DFT results

According to r2SCAN meta-GGA, Ti2CrN3 (P-3m1) (remark: doubtful: it includes the strain energy of another functional's geometry) has a formation energy from the elements of -1.55 eV per atom.
According to DFT-LDA, TiW3 (P2/m) has a calculated E_gap of 0.00 eV.
At the r2SCAN meta-GGA level, Ga2AlAs3 (Imm2) (-0.75% biaxial strain in the (001) plane) shows a ΔE vs. the undeformed cell of 0.998 meV atom⁻¹ and a mean in-plane stress (negative in compression) of -0.946 GPa.
According to DFT (PBEsol), InGa2AlAs4 (Pm) has a conduction-band effective mass of 0.04 m0.
At the DFT (PBE) level, a sheet of CuCl2 (-3% uniaxial strain in its plane, at right angles to a shortest lattice vector) (remark: doubtful) shows an EA of 6.38 eV.
According to DFT (PBE), Cd2ZnSe3 (I-4m2) (-3% biaxial strain in the (001) plane, other dimensions held) has a mean distance to the closest neighbouring atom of 2.540 Å, a shortest center-to-vertex distance in the Cd coordination polyhedron of 2.620 Å and a largest Cd–ligand distance in the first coordination shell of 2.625 Å.
According to MACE-MPA-0 (machine-learned potential), Fe3Co2Ni (P2/m) has a formation energy from the elements of -0.01 eV per atom.
According to MACE-MPA-0 (machine-learned potential), Pb3PSb (P3m1) (at 2 GPa) has a volume of 29.7 Å^3/atom.